compound & system & method & remark & result \\
\hline
solid Co(iPr-amd)2 & molecular crystal, space group C2/c, 2 formula units per primitive cell, an ordered model of a disordered crystal & r²SCAN-D4//rev-vdW-DF2 & the same calculation in rev-vdW-DF2 missed its lab check on differences between like compounds & ΔE$_{sub}$ (static, no vibrations) 108.6 kJ/mol; enthalpy change on sublimation at 298 K 104.6 kJ/mol; D4 term of the sublimation energy excluding zero-point and thermal effects 77.3 kJ/mol \\
solid W(C4H6F3O)4O (C4H6F3O has SMILES CC(C)([O-])C(F)(F)F) & molecular crystal, space group C2/c, 2 formula units per primitive cell & PBE0-D4//rev-vdW-DF2 & the same calculation in rev-vdW-DF2 missed its lab check on differences between like compounds & ΔE$_{sub}$ (static, no vibrations) 104.4 kJ/mol; enthalpy change on sublimation at 298 K 100.3 kJ/mol; D4 term of the sublimation energy excluding zero-point and thermal effects 112.2 kJ/mol \\
solid Y(iPr-guan)3 & molecular crystal, space group P-1, 2 formula units per primitive cell & r²SCAN+rVV10//rev-vdW-DF2 & the same calculation in rev-vdW-DF2 missed its lab check on differences between like compounds & ΔE$_{sub}$ (static, no vibrations) 159.4 kJ/mol; enthalpy change on sublimation at 298 K 155.9 kJ/mol \\
solid Ga(C11H13N2O)(Me)2 (C11H13N2O has SMILES CC([O-])=CC(C)=NCc1ccccn1) & molecular crystal, space group Pnma, 4 formula units per primitive cell, hypothetical packing copied from the Al analogue & rev-vdW-DF2 & this method missed its lab check on differences between like compounds; this functional's sublimation energies depend on the pseudopotentials & ΔE$_{sub}$ (static, no vibrations) 111.1 kJ/mol; sublimation enthalpy at 298 K from the static energy with a −2RT correction 106.2 kJ/mol; static sublimation energy without molecular relaxation 128.3 kJ/mol; ΔE$_{intra}$ (crystal conformation → relaxed gas-phase conformation) -17.2 kJ/mol \\
Hf(C$_5$H$_5$)$_3$ crystal & molecular crystal, space group P63/m, 2 formula units per primitive cell & r²SCAN+rVV10//rev-vdW-DF2 & the same calculation in rev-vdW-DF2 missed its lab check on differences between like compounds & ΔE$_{sub}$ (static, no vibrations) 131.9 kJ/mol; sublimation enthalpy at 298 K from the static energy with a −2RT correction 127.0 kJ/mol \\
solid In(hfac)3 & molecular crystal, space group P21/c, 4 formula units per primitive cell, hypothetical packing copied from the Cr analogue & r²SCAN-D4//rev-vdW-DF2 & the same calculation in rev-vdW-DF2 missed its lab check on differences between like compounds & ΔE$_{sub}$ (static, no vibrations) 124.7 kJ/mol; sublimation enthalpy at 298 K from the static energy with a −2RT correction 119.7 kJ/mol; D4 term of the sublimation energy excluding zero-point and thermal effects 78.3 kJ/mol \\
solid Cu(C5H2F7N2)2 (C5H2F7N2 has SMILES N=C(C(F)=C([NH-])C(F)(F)F)C(F)(F)F) & molecular crystal, space group P-1, 4 formula units per primitive cell & r²SCAN+rVV10//rev-vdW-DF2 & the same calculation in rev-vdW-DF2 missed its lab check on differences between like compounds & ΔE$_{sub}$ (static, no vibrations) 147.6 kJ/mol; sublimation enthalpy at 298 K from the static energy with a −2RT correction 142.6 kJ/mol \\
solid Sn(PMe3)2Cl4 & molecular crystal, space group P21/c, 2 formula units per primitive cell & r²SCAN+rVV10//rev-vdW-DF2 & the same calculation in rev-vdW-DF2 missed its lab check on differences between like compounds & ΔE$_{sub}$ (static, no vibrations) 157.7 kJ/mol; enthalpy change on sublimation at 298 K 152.4 kJ/mol \\
solid In(C15H27P2) (C15H27P2 has SMILES CC(C)(C)c1pc(C(C)(C)C)c(C(C)(C)C)[p-]1) & molecular crystal, space group P-1, 2 formula units per primitive cell, an ordered model of a disordered crystal & PBE0-D4//rev-vdW-DF2 & the same calculation in rev-vdW-DF2 missed its lab check on differences between like compounds & ΔE$_{sub}$ (static, no vibrations) 118.0 kJ/mol; sublimation enthalpy at 298 K from the static energy with a −2RT correction 113.0 kJ/mol; D4 term of the sublimation energy excluding zero-point and thermal effects 131.0 kJ/mol \\
solid-phase Ga(C$_6$H$_{15}$N)Cl$_3$ (with C$_6$H$_{15}$N given by the SMILES CCN(CC)CC) & molecular crystal, space group Pna21, 4 formula units per primitive cell, hypothetical packing copied from the Al analogue, an ordered model of a disordered crystal & r²SCAN-D4//rev-vdW-DF2 & the same calculation in rev-vdW-DF2 missed its lab check on differences between like compounds & ΔE$_{sub}$ (static, no vibrations) 103.6 kJ/mol; sublimation enthalpy at 298 K from the static energy with a −2RT correction 98.7 kJ/mol; D4 term of the sublimation energy excluding zero-point and thermal effects 51.4 kJ/mol \\
solid Sn(OCH2tBu)2 & molecules joined by long bonds, space group P1, 2 formula units per primitive cell & PBE0-D4//rev-vdW-DF2 & the same calculation in rev-vdW-DF2 missed its lab check on differences between like compounds; the molecule's bonding changes as it leaves the crystal & ΔE$_{sub}$ (static, no vibrations) 166.7 kJ/mol; enthalpy change on sublimation at 298 K 162.8 kJ/mol; D4 term of the sublimation energy excluding zero-point and thermal effects 102.5 kJ/mol \\
sublimation 1/2 Zn2(S2CNEt2)2(Et)2(s) → ZnC7H15NS2(g) & molecular crystal, space group P21/c, 2 formula units per primitive cell & r²SCAN-D4//rev-vdW-DF2 & the same calculation in rev-vdW-DF2 missed its lab check on differences between like compounds & ΔE$_{sub}$ (static, no vibrations) 119.5 kJ/mol; enthalpy change on sublimation at 298 K 116.0 kJ/mol \\
solid Y(diglyme)(hfac)3 & molecular crystal, space group Pna21, 4 formula units per primitive cell, hypothetical packing copied from the Tb analogue & r²SCAN+rVV10//rev-vdW-DF2 & the same calculation in rev-vdW-DF2 missed its lab check on differences between like compounds & ΔE$_{sub}$ (static, no vibrations) 173.9 kJ/mol; sublimation enthalpy at 298 K from the static energy with a −2RT correction 168.9 kJ/mol \\
solid Sn(C5H10NS2)2(tBu)2 (C5H10NS2 has SMILES CC(C)N(C)C(=S)[S-]) & molecular crystal, space group P2/c, 2 formula units per primitive cell & PBE0-D4//rev-vdW-DF2 & the same calculation in rev-vdW-DF2 missed its lab check on differences between like compounds & ΔE$_{sub}$ (static, no vibrations) 142.7 kJ/mol; sublimation enthalpy at 298 K from the static energy with a −2RT correction 137.7 kJ/mol; D4 term of the sublimation energy excluding zero-point and thermal effects 163.0 kJ/mol \\
the sublimation 1/2 Zn2(C5Me5)2(s) → ZnC10H15(g) & molecular crystal, space group P-1, 2 formula units per primitive cell & r²SCAN+rVV10//rev-vdW-DF2 & the same calculation in rev-vdW-DF2 missed its lab check on differences between like compounds & ΔE$_{sub}$ (static, no vibrations) 222.0 kJ/mol; enthalpy change on sublimation at 298 K 216.2 kJ/mol \\
transfer of 2 ZnCl$_2$ units from the solid to the gas phase as Zn$_2$Cl$_4$ & framework structure, space group P21/c, 12 formula units per primitive cell & r²SCAN+rVV10//rev-vdW-DF2 & the same calculation in rev-vdW-DF2 missed its lab check on differences between like compounds & ΔE$_{sub}$ (static, no vibrations) 216.3 kJ/mol; enthalpy change on sublimation at 298 K 211.4 kJ/mol \\
solid Ta(C5H15N2Si)2(C6F5N)Cl (C5H15N2Si has SMILES CN(C)[N-][Si](C)(C)C, C6F5N has SMILES [N-2]c1c(F)c(F)c(F)c(F)c1F) & molecular crystal, space group P21/c, 4 formula units per primitive cell & rev-vdW-DF2 & this method missed its lab check on differences between like compounds; this functional's sublimation energies depend on the pseudopotentials & ΔE$_{sub}$ (static, no vibrations) 149.6 kJ/mol; sublimation enthalpy at 298 K from the static energy with a −2RT correction 144.6 kJ/mol; static sublimation energy without molecular relaxation 156.3 kJ/mol; ΔE$_{intra}$ (crystal conformation → relaxed gas-phase conformation) -6.8 kJ/mol \\
solid Ti(C11H19NSi)Cl2 (C11H19NSi has SMILES CC(C)(C)[N-][Si](C)(C)c1ccc[cH-]1) & molecular crystal, space group P-1, 2 formula units per primitive cell, an ordered model of a disordered crystal & PBE0-D4//rev-vdW-DF2 & the same calculation in rev-vdW-DF2 missed its lab check on differences between like compounds & ΔE$_{sub}$ (static, no vibrations) 96.9 kJ/mol; sublimation enthalpy at 298 K from the static energy with a −2RT correction 91.9 kJ/mol; D4 term of the sublimation energy excluding zero-point and thermal effects 95.3 kJ/mol \\
solid Ga(C7H13N2)(Me)2 (C7H13N2 has SMILES CN=C(C)C=C(C)[N-]C) & molecular crystal, space group Pmmn, 2 formula units per primitive cell, hypothetical packing copied from the Al analogue & rev-vdW-DF2 & this method missed its lab check on differences between like compounds; this functional's sublimation energies depend on the pseudopotentials & ΔE$_{sub}$ (static, no vibrations) 102.0 kJ/mol; enthalpy change on sublimation at 298 K 96.8 kJ/mol; static sublimation energy without molecular relaxation 103.6 kJ/mol; ΔE$_{intra}$ (crystal conformation → relaxed gas-phase conformation) -1.6 kJ/mol \\
solid C20H34Ge2N4 (SMILES CC[N]1[Ge][N](CC)c2cc3c(cc21)[N](CC(C)(C)C)[Ge][N]3CC(C)(C)C) & molecular crystal, space group P21/c, 4 formula units per primitive cell & rev-vdW-DF2 & this method missed its lab check on differences between like compounds; this functional's sublimation energies depend on the pseudopotentials & ΔE$_{sub}$ (static, no vibrations) 159.4 kJ/mol; sublimation enthalpy at 298 K from the static energy with a −2RT correction 154.5 kJ/mol; static sublimation energy without molecular relaxation 167.3 kJ/mol; ΔE$_{intra}$ (crystal conformation → relaxed gas-phase conformation) -7.9 kJ/mol \\
solid W(C16H20)H2 (C16H20 has SMILES CC(C)(c1ccc[cH-]1)C(C)(C)c1ccc[cH-]1) & molecular crystal, space group C2/c, 4 formula units per primitive cell, hypothetical packing copied from the Mo analogue & rev-vdW-DF2 & this method missed its lab check on differences between like compounds; this functional's sublimation energies depend on the pseudopotentials & ΔE$_{sub}$ (static, no vibrations) 124.5 kJ/mol; sublimation enthalpy at 298 K from the static energy with a −2RT correction 119.5 kJ/mol; static sublimation energy without molecular relaxation 126.5 kJ/mol; ΔE$_{intra}$ (crystal conformation → relaxed gas-phase conformation) -2.0 kJ/mol \\
sublimation 1/2 Al2(tBu)2(NEtMe)2Cl2(s) → AlC7ClH17N(g) & molecular crystal, space group P-421c, 4 formula units per primitive cell & r²SCAN-D4//rev-vdW-DF2 & the same calculation in rev-vdW-DF2 missed its lab check on differences between like compounds & ΔE$_{sub}$ (static, no vibrations) 182.5 kJ/mol; sublimation enthalpy at 298 K from the static energy with a −2RT correction 177.5 kJ/mol \\
sublimation 1/2 Ga2(C5H10N)2H4(s) → GaC5H12N(g) (C5H10N has SMILES C1CC[N-]CC1) & molecular crystal, space group P21/c, 2 formula units per primitive cell & r²SCAN-D4//rev-vdW-DF2 & the same calculation in rev-vdW-DF2 missed its lab check on differences between like compounds & ΔE$_{sub}$ (static, no vibrations) 149.7 kJ/mol; enthalpy change on sublimation at 298 K 143.7 kJ/mol \\
solid W(C3H6N2)(CO)5 (C3H6N2 has SMILES [C-]1=[NH+]CCN1) & molecular crystal, space group P-1, 2 formula units per primitive cell & r²SCAN+rVV10//rev-vdW-DF2 & the same calculation in rev-vdW-DF2 missed its lab check on differences between like compounds & ΔE$_{sub}$ (static, no vibrations) 131.8 kJ/mol; enthalpy change on sublimation at 298 K 125.7 kJ/mol \\
solid Ti(C11H19O4)2(NEt2)2 (C11H19O4 has SMILES CC(C)(C)OC(=O)C=C([O-])OC(C)(C)C) & molecular crystal, space group P-1, 4 formula units per primitive cell, an ordered model of a disordered crystal & rev-vdW-DF2 & this method missed its lab check on differences between like compounds; this functional's sublimation energies depend on the pseudopotentials & ΔE$_{sub}$ (static, no vibrations) 158.9 kJ/mol; sublimation enthalpy at 298 K from the static energy with a −2RT correction 154.0 kJ/mol; static sublimation energy without molecular relaxation 171.1 kJ/mol; ΔE$_{intra}$ (crystal conformation → relaxed gas-phase conformation) -12.1 kJ/mol \\
sublimation 1/4 Cu4(C3H9O3P)4(O2CCF3)4(s) → CuC5F3H9O5P(g) (C3H9O3P has SMILES COP(OC)OC) & molecular crystal, space group P-1, 2 formula units per primitive cell, an ordered model of a disordered crystal & r²SCAN+rVV10//rev-vdW-DF2 & the same calculation in rev-vdW-DF2 missed its lab check on differences between like compounds & ΔE$_{sub}$ (static, no vibrations) 170.5 kJ/mol; enthalpy change on sublimation at 298 K 165.9 kJ/mol \\
sublimation Zr2(C6H18N4Si)2(NMe2)4(s) → Zr2(C6H18N4Si)2(NMe2)4(g) (C6H18N4Si has SMILES CN(C)[Si]([N-2])(N(C)C)N(C)C) & molecular crystal, space group C2/c, 2 formula units per primitive cell & r²SCAN-D4//rev-vdW-DF2 & the same calculation in rev-vdW-DF2 missed its lab check on differences between like compounds & ΔE$_{sub}$ (static, no vibrations) 153.4 kJ/mol; enthalpy change on sublimation at 298 K 151.0 kJ/mol; D4 term of the sublimation energy excluding zero-point and thermal effects 109.7 kJ/mol \\
solid Zn(C12H27N2Si)(Et) (C12H27N2Si has SMILES CC(C)(C)[N-][Si](C)(C)CN1CCCCC1) & molecular crystal, space group P-1, 2 formula units per primitive cell & r²SCAN+rVV10//rev-vdW-DF2 & the same calculation in rev-vdW-DF2 missed its lab check on differences between like compounds & ΔE$_{sub}$ (static, no vibrations) 123.1 kJ/mol; sublimation enthalpy at 298 K from the static energy with a −2RT correction 118.2 kJ/mol \\
solid Ni(C4H7N2O2)2 (C4H7N2O2 has SMILES CC(=N[O-])C(C)=NO) & molecular crystal, space group C2/c & r²SCAN-D4//rev-vdW-DF2 & the same calculation in rev-vdW-DF2 missed its lab check on differences between like compounds; the crystal has an imaginary mode & ΔE$_{sub}$ (static, no vibrations) 150.9 kJ/mol; enthalpy change on sublimation at 298 K 144.8 kJ/mol; D4 term of the sublimation energy excluding zero-point and thermal effects 73.9 kJ/mol \\
solid Hf(C13H14)(OMe)(Me) (C13H14 has SMILES CC(C)(c1ccc[cH-]1)c1ccc[cH-]1) & molecular crystal, space group P21/c, 4 formula units per primitive cell, hypothetical packing copied from the Zr analogue & r²SCAN+rVV10//rev-vdW-DF2 & the same calculation in rev-vdW-DF2 missed its lab check on differences between like compounds & ΔE$_{sub}$ (static, no vibrations) 117.3 kJ/mol; enthalpy change on sublimation at 298 K 113.0 kJ/mol \\
solid Ni(hfac)2(thf)2 & molecular crystal, space group P42/mnm, 2 formula units per primitive cell & r²SCAN+rVV10//rev-vdW-DF2 & the same calculation in rev-vdW-DF2 missed its lab check on differences between like compounds & ΔE$_{sub}$ (static, no vibrations) 137.3 kJ/mol; sublimation enthalpy at 298 K from the static energy with a −2RT correction 132.3 kJ/mol \\
solid Nb(C7H7)(C5H4Me) (C7H7 has SMILES C1=CC=C[CH-]C=C1) & molecular crystal, space group P21/c, 4 formula units per primitive cell, hypothetical packing copied from the Ta analogue & r²SCAN-D4//rev-vdW-DF2 & the same calculation in rev-vdW-DF2 missed its lab check on differences between like compounds & ΔE$_{sub}$ (static, no vibrations) 92.3 kJ/mol; sublimation enthalpy at 298 K from the static energy with a −2RT correction 87.4 kJ/mol; D4 term of the sublimation energy excluding zero-point and thermal effects 55.4 kJ/mol \\